DFT results

crystal  system  functional  remark  ΔE‡ from the separately adsorbed reactants [eV]
the reaction Sc(acac)3* + H* → Sc(acac)2* + Hacac* on Al/Sc-terminated Al3Sc(111) precovered with 6.9 H per nm²  2.03 nm² cell, Hacac: acetylacetone (enol), acac: acetylacetonate  rev-vdW-DF2  this method missed its lab check on clean surfaces' barriers; the saddle has no imaginary mode on a rigid slab; the layer rearranges into a higher form than its reference, and a lower one may exist; the search may have missed a lower arrangement of the layer; the barrier may be too low, as DFT didn't follow the whole path; DFT didn't follow the whole path  2.16
reaction Ni(CH3CH(CH2)CH3)Cl* + H* → NiCl* + CH3CH(CH3)CH3* on Al-terminated NiAl(100)  -  r2SCAN+rVV10//rev-vdW-DF2  the same calculation in rev-vdW-DF2 missed its lab check  1.02
the reaction Al(CH3)3* + ZrBr4* → Al(CH3)3Br* + ZrBr3* on Al-terminated D023-ZrAl3(110)  -  r2SCAN+rVV10//rev-vdW-DF2  the same calculation in rev-vdW-DF2 missed its lab check; close to its periodic image, so may depend on the cell's size  1.81
reaction Rh(cod)(Cp)* + H* → Rh(cod)* + CpH* on Rh(211) precovered with 11.2 H per nm²  1.78 nm² cell, cod: 1,5-cyclooctadiene  optB88-vdW//rev-vdW-DF2  the same calculation in rev-vdW-DF2 missed its lab check on clean surfaces' barriers; an adsorbate's ring lies on the surface, and has nearly left its metal; the barrier may be too high, as the path starts above the reactants' lowest state; the barrier may be too low, as DFT didn't follow the whole path; DFT didn't follow the whole path  1.71
adsorbed SiH₄ reacting with adsorbed F to give adsorbed SiH₃ plus adsorbed HF on the Si-terminated (101̄2) surface of TaSi₂ precovered with 15.7 F per nm²  1.53 nm² cell  optB88-vdW//rev-vdW-DF2  the same calculation in rev-vdW-DF2 missed its lab check on clean surfaces' barriers; the surface itself rearranges; the layer rearranges into a lower form than its reference; an adsorbed state may be short-lived; it may split as it lands; the layer rearranges into a higher form than its reference, and a lower one may exist; the layer has a lower arrangement that the search missed; the search may have missed a lower arrangement of the layer; may include a further rebuilding of the surface; a lower path, on which other bonds change too, may exist  3.10
acac* + O* → CH₃C(O)CHC(CH₂)O* + OH* on the Ir(100) surface  acac: acetylacetonate  optB88-vdW//rev-vdW-DF2  the same calculation in rev-vdW-DF2 missed its lab check  0.86
adsorbed TiI₄ reacting with adsorbed H to give adsorbed TiI₃ plus adsorbed HI on the Al-terminated (110) surface of Al₃Ti precovered with 17.1 H per nm²  1.4 nm² cell  RPBE//rev-vdW-DF2  the surface itself rearranges; the layer rearranges into a higher form than its reference, and a lower one may exist; an adsorbed state may be short-lived; it may split as it lands; close to its periodic image, so may depend on the cell's size; the search may have missed a lower arrangement of the layer  1.32
reaction Ru(CH2CHCH2)2(cod)* + O* → Ru(cyclo[CCH2CH2CHCHCH2CH2CH])(CH2CHCH2)2* + OH* on Ru(0001) precovered with 7.5 O per nm²  1.59 nm² cell, cod: 1,5-cyclooctadiene  optB88-vdW//rev-vdW-DF2  the same calculation in rev-vdW-DF2 missed its lab check on clean surfaces' barriers; the barrier may be too high, as the path starts above the reactants' lowest state  2.04